When the formation of CHCHCHC* and an adsorbed hydrogen atom from CH₂CHCHC* on silicon-terminated C49-type TiSi₂(021) (Miller indices for a < c < b) is calculated with RPBE//rev-vdW-DF2, the activation energy from the adsorbed reactant is 0.98 eV. We ran r²SCAN+rVV10 on an inhibitor layer of 1,2,4-triazole (bound by triazole → C2H3N3*) on pristine Ru(0001) (1.57 nm² supercell, coverage of 0.6 molecules/nm²) and found that its work function is 4.50 eV. We ran r²SCAN on a three-Ga-backed N dangling-bond trap near the Al₂SiO₅-on-GaN(0001) interface (1.1 Å into the GaN from interface 2, the N face, (000-1), of GaN against Al2SiO5, total charge 0, reaction: N• + H2 → N-H + H) (remark: one path at one site in one model; the start was held apart, and is no minimum; the released atom ends up bonded, not free; not checked against measurements) and found that its energy of reaction (final minus initial state) is -0.73 eV. When the reaction SiCl2(g) + H* → SiHCl2* (insertion in a surface bond) at a surface Si atom on biaxially strained H-covered Si(001)-(2×1), ε = −3.0% (lateral cell area of 2.22 nm²) is calculated with r²SCAN+rVV10 (remark: not checked against measurements), the ΔE‡ (from the adsorbed state) is 0.50 eV, the ETS − E(separated reactants) is -0.05 eV, the ΔE‡_rev is 1.95 eV and the ΔE‡_overall, largest rise from any state to a subsequent one is 0.50 eV. We ran LAK on H substituting for O in a stack of amorphous SiO₂ sandwiched between TiN(001) electrodes, with 1.7 nm⁻² of excess O (2.0 Å from the outermost atomic plane of the electrode at interface 1, coordinated by 2 Si and 1 Ti, 8.6×10¹³ cm⁻²) (remark: one site in one model; another form of the defect shifts it differently; only its sign was checked against measurements) and found that its electron injection barrier shift (positive = EWF increase) is 0.15 eV. We ran r²SCAN on 1/3[1̄21̄0](101̄0) slip in hexagonal ZnO (zinc oxide) [P6₃mc] (cut between planes with d = 1.87 Å, electron carrier density 10×10²⁰ cm⁻³) (remark: not checked against measurements) and found that its γ_usf with in-plane atomic positions held fixed and relaxation along the plane normal is 1120 mJ/m², its position of the unstable stacking fault as a fraction of the slip vector (normal relaxation only) is 0.5 and its ideal shear strength (atoms relaxed only normal to the slip plane) is 11.71 GPa. When Na on Ni's site in NiSi [Pnma] is calculated with optB86b-vdW on r²SCAN geometries (remark: not checked against measurements), the solution energy of Na relative to bulk Na and bulk Ni is 4.09 eV. When AlN (wurtzite) (ε_biax = -3%, (0001) film, single ferroelectric domain) is calculated with LDA (remark: not checked against measurements), the second-order elastic constant C11 is 453 GPa, the second-order elastic constant C12 is 190 GPa, the second-order elastic constant C13 is 118 GPa, the second-order elastic constant C33 is 463 GPa and the second-order elastic constant C44 is 101 GPa. When an In atom (with a share of the trapped electrons; neighbours O at 2.11, 2.25, 2.34 and 2.50 Å; nearest metal In at 3.25 Å; 2.19 Å from the defect) at an O vacancy (charge 0; the missing O was bonded to 1 In, 1 Ga and 1 Zn; nearest metals Zn at 2.2 Å, In at 2.2 Å, Ga at 2.6 Å, Zn at 3.2 Å and Zn at 3.3 Å) in low-density non-crystalline InGaZnO₄ (mass density 5.53 g/cm³) is calculated with r²SCAN (remark: not checked against measurements; a learned potential made the glass; it may ionize in a larger cell; with the core hole its sign may differ), the In 1s BE shift (initial state only) vs. mean In BE of the defect-free film is -0.15 eV and the initial-state chemical shift of the In 1s XPS binding energy from the same atom's defect-free value is -0.21 eV. We ran transition-state theory on r²SCAN+rVV10 on methylsilane adsorbed on OH-terminated amorphous SiO₂ (4.1 OH nm⁻²) (slab cell with a surface area of 1.45 nm²) (remark: not checked against measurements; one patch of a glass that a learned potential made; the slab has a lower form) and found that its Arrhenius parameter Ea of molecular desorption at 250 °C is 0.37 eV, its log10(A_des / s⁻¹) for molecular desorption at 250 °C is 15.0, its log10[k_des,mol (s⁻¹)] at 150 °C is 10.5, its log10[k_des,mol (s⁻¹)] at 250 °C is 11.4, its log10[k_des,mol (s⁻¹)] at 350 °C is 11.9 and its log10[k_des,mol (s⁻¹)] at 450 °C is 12.3. We ran optB88-vdW//rev-vdW-DF2 on the reaction Hf(N(CH3)2)(NH3)* → Hf(N(CH3)2)(NH2)* + H* on Hf/N-terminated HfN(100) (remark: this method puts whole depositions too far uphill; the program warned about an electronic state) and found that its ΔE_rxn (species adsorbed separately) is -1.89 eV. When hexagonal intermetallic SrGaSn [P6₃/mmc] (r2SCAN lattice parameters and atomic positions) is calculated with r²SCAN + SOC + Boltzmann transport with a constant mean free path (remark: the same calculation in r2SCAN missed its lab check; so anisotropic that a polycrystal's value can lie far from the mean), the 295 K Hall concentration (unsigned, from the mean Hall coefficient) is 0.333 ×10²² cm⁻³ and the Hall mobility per nanometre of carrier mean free path (T = 295 K) is 2.73 cm² V⁻¹ s⁻¹. When an O atom (bonded to 2 Ga and 1 Zn; to 3 Ga and 1 Zn without the defect; 3.04 Å from the defect) at interstitial H (charge +1; as a hydroxyl; nearest metals Ga at 2.3 Å, Zn at 2.4 Å, Ga at 2.5 Å, Zn at 2.7 Å and Ga at 2.9 Å) in a-In–Ga–Zn–O with cation ratio In:Ga:Zn = 1:2:1 is calculated with r²SCAN (remark: not checked against measurements; a learned potential made the glass; without the cell's charged background, about 0.2 eV higher per unit of positive charge; with the core hole its sign may differ), the O 1s BE shift (initial state only) vs. mean O BE of the defect-free film is -0.48 eV and the initial-state chemical shift of the O 1s XPS binding energy from the same atom's defect-free value is 0.07 eV. When polar orthorhombic Hf₀.₅Zr₀.₅O₂ (space group 29) with cation-site Ga at 6.25% and compensating O vacancies on 1.56% of the O sublattice (in-plane lattice fixed to the polar phase's (111) plane at +3% biaxial strain, most stable orientation of this phase, one Hf₁₅Zr₁₅Ga₂O₆₃ special quasirandom structure) is calculated with r²SCAN+rVV10 (remark: not checked against measurements; the best-oriented polar phase is strongly distorted), the shortest pseudocubic lattice parameter is 5.090 Å, the intermediate pseudocubic lattice parameter is 5.133 Å and the longest edge of the pseudocubic cell is 5.248 Å. When triclinic TaI₄ (tantalum iodide) [P1̄] is calculated with optB88-vdW//rev-vdW-DF2 (remark: on a k-mesh that can miss the band edges), the computed Eg is 0.46 eV. When SnCl₄ + N₂H₄ → Sn(NH₂NH)Cl₃ + HCl (gas-phase protonolysis) is calculated with CCSD(T)//ωB97X-D3(BJ) (remark: the same calculation in ωB97M-V missed its lab check on activation energies; the saddle lies below the separated products; its basis overbinds saddles with such heavy atoms, so the barrier is probably too low), the activation enthalpy at 298 K relative to the separated reactants on the singlet surface is 51.7 kJ/mol.